Simulation summary

At the r²SCAN level, rhombohedral In6MoO12 [#148] shows a crystal density of 6.94 g/cm³ and a cohesive energy of 4.72 eV per atom.
At the r²SCAN level, hexagonal Ca3CuMg3Tl2 [#189] shows a crystal density of 4.77 g/cm³, an energy relative to competing phases of 23 meV per atom, a cohesive energy of 2.45 eV per atom and an electronic density of states at the Fermi level N(EF) of 0.75 per eV per atom.
According to r²SCAN, monoclinic H4IrMg3 [#12] has a crystal density of 4.55 g/cm³, a cohesive energy of 3.00 eV per atom and an electronic density of states at the Fermi level N(EF) of 0.123 per eV per atom.
According to r²SCAN, orthorhombic C4CuSc3 [#71] has a crystal density of 4.46 g/cm³, an energy relative to competing phases of 49 meV per atom, a cohesive energy of 6.24 eV per atom and an electronic density of states at the Fermi level N(EF) of 0.32 per eV per atom.